DFT results

With rev-vdW-DF2, we obtain for SiH8 (space group I-4m2) (at 2 GPa) (remark: doubtful) an electron effective mass of 0.67 m_e. Calculations on K5AgO2Se (space group P4/mmm) (on the lattice of K5AgO2Po) with mBJ yield an electron effective mass of 0.71 m_e. With vdW-DF2, we obtain for trigonal Se an electron effective mass of 0.20 m_e. With WC, we obtain for MgCd3Zn2Se6 (space group P3m1) an electron effective mass of 0.09 m_e. With PBEsol+U, we obtain for 2H-BaNiO3 (remark: doubtful) an electron effective mass of 1.42 m_e. With rVV10, we obtain for C4H5N3O2 (space group P1) (+1.5% uniaxial strain along [100]) (remark: doubtful) an electron effective mass of 2.51 m_e. With HSE06+D3(BJ), we obtain for cinnabar-type HgSe (+2.4% shear strain between [11-20] and [1-100]) an electron effective mass of 0.47 m_e. When unstrained HgSe (zinc blende, F-43m) is measured, the electron mass is 0.03 m_e. With HSE06+D3, we obtain for C2H6N10O2 (space group P-1) (remark: doubtful: two programs disagree under rVV10) an electron effective mass of 2.76 m_e. Calculations on MgCrGaO4 (space group Imma) with DFT (PBEsol) (remark: not the ground state) yield an electron effective mass of 0.54 m_e. Calculations on C28H24N2O4S4 (space group P-1) (at 0.5 GPa) with optB88-vdW yield an electron effective mass of 2.06 m_e. With HSE06+D3, we obtain for C10H6In2F4N4 (space group C2/m) an electron effective mass of 1.30 m_e. Calculations on LiLa2AgO2Te2 (space group P-4m2) with r2SCAN meta-GGA yield an electron effective mass of 0.86 m_e. With r2SCAN meta-GGA, we obtain for CsK3S2 (space group Fmmm) an electron effective mass of 0.38 m_e. Calculations on Mg4MnSe4Te (space group I-4) with r2SCAN meta-GGA yield an electron effective mass of 0.20 m_e. Calculations on CTe2 (space group Pbcn) with r²SCAN+D3(BJ) (remark: doubtful) yield an electron effective mass of 0.70 m_e. With r2SCAN meta-GGA, we obtain for Zr5SSe9 (space group P3m1) an electron effective mass of 0.52 m_e. Calculations on C28H12F4N4O2S2 (space group P-1) with PBEsol+D3 (remark: doubtful: the gap is so narrow that the bands may be inverted) yield an electron effective mass of 2.40 m_e. Calculations on InGaAl3Sb5 (space group Cm) (+0.8% biaxial strain in the (001) plane) with DFT (PBEsol) yield an electron effective mass of 0.05 m_e. With r2SCAN meta-GGA, we obtain for YCoZn4 (space group F-43m) (at 10 GPa) an electron effective mass of 0.71 m_e. With HSE06+D3, we obtain for C10H9N3 (space group P-1) (at 1.5 GPa) (remark: doubtful) an electron effective mass of 5.30 m_e. With r²SCAN+D3(BJ), we obtain for La2PbI2 (space group R-3m) (+1% biaxial strain in the (001) plane, other dimensions held) an electron effective mass of 0.45 m_e. Calculations on Sr3CaO4 (space group Pm-3m) with TASK yield an electron effective mass of 0.56 m_e. Calculations on CdTeO4 (space group Pmn21) with DFT-LDA yield an electron effective mass of 0.24 m_e. With r2SCAN meta-GGA, we obtain for NaAsF4 (space group Pmn21) an electron effective mass of 1.16 m_e. Calculations on MnZnF4 (space group Pnc2) with r2SCAN meta-GGA (remark: not the ground state) yield an electron effective mass of 0.47 m_e. With r2SCAN meta-GGA, we obtain for Cu2GaAlO4 (space group P-3m1) (-0.8% biaxial strain in the (0001) plane) an electron effective mass of 0.56 m_e. With DFT (PBEsol), we obtain for SnPbGe4Si10 (space group Amm2) (+0.75% biaxial strain in the (010) plane) (remark: doubtful: the gap is so narrow that the bands may be inverted) an electron effective mass of 0.22 m_e. Calculations on Fr2AsOF5 (space group I4mm) (-2.4% uniaxial strain along [110]) with r²SCAN+D4 yield an electron effective mass of 0.66 m_e. Calculations on Ca3Y3As2PS3 (space group Cm) with HSE06 hybrid DFT (remark: doubtful) yield an electron effective mass of 0.30 m_e. Calculations on γ-Si3N4 (+0.8% uniaxial strain along [110]) with DFT (PBEsol) yield an electron effective mass of 0.38 m_e. In the lab, Si3N4 (amorphous) shows an electron mass of 0.5 m_e (film, approximate value). With GFN1-xTB (tight binding), we obtain for B4P3As (space group P3m1) an electron effective mass of 0.54 m_e. Calculations on HfWO5 (space group C2/m) (-0.5% uniaxial strain along [001]) with AM05 (remark: doubtful) yield an electron effective mass of 1.24 m_e.